PBE+U predicts that monoclinic Co2TeS2O8 (space group C2/c, No. 15) has a volume of 15.4 Å³/atom.
DFT (PBEsol) predicts that proustite Ag3AsS3 (-3% uniaxial strain along [0001]) has a hole mass (harmonic mean over directions) of 0.459 m_e, an energy relative to the unstrained cell of 0.791 meV/atom and a uniaxial stress, positive in tension of -0.416 GPa.
DFT-LDA predicts that monoclinic Ga3AlAs4 (space group Cm, No. 8) has a volume of 22.3 Å³/atom.
HSEsol gives a 2D form of Hf4VSnS12 a net moment of 0.06 μB/atom.
DFT-LDA gives a 2D form of Bi3SbS6 (remark: doubtful) an ionization energy of 6.28 eV.
DFT (PBEsol) predicts that monoclinic Y6InAlN8 (space group C2/m, No. 12) has a density of 6.126 g/cm³, a mean distance to the nearest neighbour of 2.325 Å, a lattice constant a of 21.68 Å, a lattice constant b of 3.383 Å, a lattice constant c of 5.842 Å and a β of the conventional cell of 94.86 °.
DFT (PBEsol) gives MgTiAgTl (space group F-43m) a computed band gap of 0.00 eV.
PET-OMat-S (machine-learned potential) predicts that hexagonal SiGe (space group P6_3/mmc, No. 194) has an energy relative to the Cm structure of 371.2 meV/atom.
r2SCAN+D3(BJ) predicts that H3TeCCl3 (space group P21/c) (+2% uniaxial strain along [010], other dimensions held) has a computed smallest direct gap of 3.395 eV.
DFT (PBE) predicts that Zr2GeSiO8 (space group I-4) (-3.6% uniaxial strain along [001], other dimensions held) has a mean electron mass of 1.74 m_e.
r2SCAN meta-GGA gives tetragonal Ca2LaCP (space group P4mm, No. 99) (at 6 GPa) a volume of 22.0 Å³/atom.
DFT (PBE) predicts that Sr2ZrRuO6 (space group Pmm2) has a density of states within about 0.2 eV of the Fermi level of 0.247 states/eV per atom, a spin polarisation near the Fermi level of -62.07 % and a largest spin moment on one atom of 1.495 μB.